Compound & Case & Functional & Remark & In 1s XPS binding energy shift (initial-state approximation) referenced to the mean of all In sites in the defect-free film [eV] & Initial-state chemical shift of the In 1s XPS binding energy from the same atom's defect-free value [eV] \\
\hline
amorphous In-Ga-Zn oxide (In:Ga:Zn = 4:1:1) & In atom (bonded to 6 O; 3.90 Å from the defect) at an O vacancy holding one H (charge -1; as H on metal; the missing O was bonded to 1 In and 2 Ga; nearest metals Ga at 1.6 Å, In at 1.7 Å, Ga at 2.1 Å, In at 3.5 Å and In at 3.6 Å) & r2SCAN meta-GGA & not checked against measurements; a learned potential made the glass; it may ionize in a larger cell; metals trap two of the electrons, and in HSE06 such forms are almost never as stable as charge +1; without the cell's charged background, about 0.2 eV higher per unit of positive charge; with the core hole its sign may differ & 0.18 & -0.12 \\
amorphous In-Zn oxide (In:Zn = 5:1) & In atom (bonded to 6 O; 3.13 Å from the defect) at an O vacancy (charge +2; the missing O was bonded to 4 In; nearest metals In at 2.1 Å, In at 2.4 Å, In at 2.6 Å, In at 3.1 Å and In at 3.1 Å) & r2SCAN meta-GGA & not checked against measurements; a learned potential made the glass; without the cell's charged background, about 0.2 eV higher per unit of positive charge; with the core hole its sign may differ & -0.22 & -0.04 \\
In2O3 with an amorphous structure & In atom (bonded to 6 O; 2.86 Å from the defect) at interstitial H (charge -1; as a hydroxyl; nearest metals In at 2.5 Å, In at 2.6 Å, In at 2.7 Å, In at 2.9 Å and In at 3.0 Å) & r2SCAN meta-GGA & not checked against measurements; a learned potential made the glass; it may ionize in a larger cell; metals trap two of the electrons, and in HSE06 such forms are almost never as stable as charge +1; without the cell's charged background, about 0.2 eV higher per unit of positive charge; with the core hole its sign may differ & 0.07 & -0.05 \\
In-Zn-O in the amorphous phase (In:Zn at. ratio 1:1) & In atom (bonded to 4 O; 2.97 Å from the defect) at an O vacancy holding one H (charge +1; as H on metal; the missing O was bonded to 2 In and 2 Zn; nearest metals Zn at 1.9 Å, In at 2.1 Å, Zn at 2.6 Å, In at 3.0 Å and In at 3.6 Å) & r2SCAN meta-GGA & not checked against measurements; a learned potential made the glass; without the cell's charged background, about 0.2 eV higher per unit of positive charge; with the core hole its sign may differ & 0.63 & 0.22 \\
amorphous In-Ga-Zn-O (In:Ga:Zn = 2:3:1) & In atom (bonded to 6 O; 2.69 Å from the defect) at interstitial H (charge -1; as a hydroxyl; nearest metals Ga at 2.3 Å, In at 2.7 Å, In at 2.8 Å, In at 3.1 Å and Ga at 3.2 Å) & r2SCAN meta-GGA & not checked against measurements; a learned potential made the glass; it may ionize in a larger cell; metals trap two of the electrons, and in HSE06 such forms are almost never as stable as charge +1; without the cell's charged background, about 0.2 eV higher per unit of positive charge; with the core hole its sign may differ & 0.01 & 0.38 \\
amorphous In-Ga oxide (In:Ga = 2:1) & In atom (bonded to 5 O; 3.90 Å from the defect) at an O vacancy holding one H (charge -1; as H on metal; the missing O was bonded to 2 In and 2 Ga; nearest metals In at 1.9 Å, Ga at 2.1 Å, In at 2.2 Å, Ga at 2.3 Å and Ga at 3.4 Å) & r2SCAN meta-GGA & not checked against measurements; a learned potential made the glass; it may ionize in a larger cell; metals trap two of the electrons, and in HSE06 such forms are almost never as stable as charge +1; includes a lasting rearrangement of the glass; without the cell's charged background, about 0.2 eV higher per unit of positive charge; with the core hole its sign may differ & -0.37 & 0.07 \\
In-Zn-O in the amorphous phase (In:Zn at. ratio 2:1) & In atom (bonded to 6 O; 2.83 Å from the defect) at an O vacancy holding two H (charge +2; as one H on metal and a hydroxyl; the missing O was bonded to 4 In; nearest metals In at 2.1 Å, In at 2.3 Å, In at 2.3 Å, In at 2.7 Å and Zn at 3.7 Å) & r2SCAN meta-GGA & not checked against measurements; a learned potential made the glass; without the cell's charged background, about 0.2 eV higher per unit of positive charge; with the core hole its sign may differ & -0.20 & 0.08 \\
amorphous In-Ga-Zn-O (In:Ga:Zn = 1:4:1) & In atom (bonded to 5 O; 2.73 Å from the defect) at interstitial H (charge -1; as a hydroxyl; nearest metals Zn at 2.7 Å, In at 2.7 Å, In at 3.1 Å, Zn at 3.2 Å and Ga at 3.3 Å) & r2SCAN meta-GGA & not checked against measurements; a learned potential made the glass; metals trap two of the electrons, and in HSE06 such forms are almost never as stable as charge +1; without the cell's charged background, about 0.2 eV higher per unit of positive charge; with the core hole its sign may differ & -0.20 & 0.12 \\